GW (G0W0 from r²SCAN) predicts that rhombohedral Cu₃AuS₂ [R32] (+4.5% strain applied along the [0001] axis) has a computed minimum direct band gap of 1.699 eV.

DFT-LDA predicts that tetragonal Rb₂CaMgAs₂ [P4̄m2] has a ΔE_f of -0.8 eV/atom.

HSE06+D3 predicts that monoclinic Al₂GaTe₃ [C2/m] has a computed minimum direct band gap of 2.098 eV.

MACE-MPA-0+D3(BJ) (machine-learned potential) gives Sr2LuFeO6 [Fm-3m] an average volume per atom of 13 Å³/atom.

MS0 gives In7P4As3 [R3m] (R3m order with 29% unlike pairs) a m_e* of 0.03 mₑ.

GGA-PBEsol predicts that Nb7C2N5 [Immm] has an average volume per atom of 11 Å³/atom.

r²SCAN+D3(BJ) predicts that trigonal HfVZr₃S₁₀ [P3m1] has a mass per unit volume of 4.230 g/cm3, an average distance from each atom to its closest neighbor of 2.521 angstrom, a lattice parameter a of 3.601 angstrom, a lattice parameter c of 28.79 angstrom and a mean Zr-site bond distance (CN = 6) of 2.548 angstrom.

vdW-DF-C09 predicts that trigonal Pt₂PdMn₃ [P3m1] (FM state) has a DOS within ~0.4 eV of E_F of 1.251 states/eV per atom, a spin polarization near the Fermi level of 21.68 % and a maximum local spin moment of 3.593 Bohr magnetons.

HSEsol gives tetragonal Ru₃Co₃Ni [I4mm] (-4.5% (001) biaxial strain) a DOS within ~0.2 eV of E_F of 0.485 states/eV per atom and a maximum local spin moment of 2.113 Bohr magnetons.

GGA-PBEsol gives rhombohedral Ti₂VMo₂ [R3̄m] (at a pressure of 6 GPa) an average volume per atom of 15 Å³/atom.

HSE06+BSE predicts that tetragonal Hf₂ZrVO₈ [P4̄2m] has an E_b (lowest direct exciton) of 2.474 eV.

r²SCAN gives orthorhombic La₄NiO₈ [Cmmm] a ΔE_f of -3.0 eV/atom.

PET-OMat-S (machine-learned potential) gives orthorhombic TaMoAsP [Imm2] (remark: without LO-TO splitting) a highest-frequency Γ mode without LO–TO splitting of 368 cm⁻¹.

DFT-LDA gives orthorhombic TiNbMo₃Al₃ [Pmm2] a DOS within ~0.2 eV of E_F of 0.688 states/eV per atom.

GGA-PBEsol predicts that orthorhombic RuPtAl₂ [Cmcm] has an average volume per atom of 14 Å³/atom.

HSE gives monoclinic InSn₂Sb₃ [Cm] a computed electronic band gap of 0.0 eV.